At the DFT-HSE06 level, Sn3Ge2 (tin germanide) (Cm) (strained +2.4% in shear between [100] and [010]) shows a theoretical VBM–CBM gap of 0.00 eV.
According to DFT-r2SCAN, Pd2Cu2Ag3 (Cm) (+3% biaxial strain in the (010) plane, other dimensions held) has a near-Fermi-level density of states (DOS, window half-width ≈ 0.2 eV) of 0.294 states/eV per atom, a strain energy of 20.49 meV/atom and an avg. in-plane stress (+ = tension) of 6.874 GPa.